Calculated properties

crystal & symmetry & case & theory & remark & heat of formation [eV atom⁻¹] & experiment \\
\hline
HfTaTe4 & P2/m & sheet, 1 layer & PBE+rVV10L & doubtful: it includes the strain energy of another functional's geometry & -0.45 & - \\
CuPt-ordered GaAlAs2 & R3m & - & DFT (PBEsol) & - & -0.37 & - \\
zincblende magnesium selenide & F$\bar{4}$3m & - & DFT (PBE) & - & -1.26 & MgSe (NaCl type (B1), Fm-3m): formation enthalpy -272 kJ/mol (298 K) \\
Cs2PbSnBr6 & P4/mmm & - & revPBE+D3(BJ) & - & -1.73 & - \\